bare Cu(111) vs. methylated a-SiO2 as a SiOCH model (2.8 nm⁻² Si-CH3, 1.4 nm⁻² OH), initial uptake of RuO4 after the inhibitor bis(dimethylamino)dimethylsilane (100 Pa; a layer with a one-molecule gap in each cell wherever it stays, which leaves SiOCH with none), precursor pressure at the surface 10 Pa / transition-state theory on rev-vdW-DF2//r2SCAN+rVV10 (no better than guessing on published processes) (remark: this method missed its lab check on sticking probabilities; first steps on ideal surfaces, not a film's selectivity; one patch of a glass that a learned potential made; the slab may have a lower form; this approach missed its lab check on selectivity; uptake on Cu(111) may be too high; uptake on SiOCH may be too low) / decadic logarithm of the uptake rate ratio r(Cu(111))/r(SiOCH) at 150 °C: 13.8 / decadic logarithm of the uptake rate ratio r(Cu(111))/r(SiOCH) at 250 °C: 11.9 / decadic logarithm of the uptake rate ratio r(Cu(111))/r(SiOCH) at 350 °C: 10.6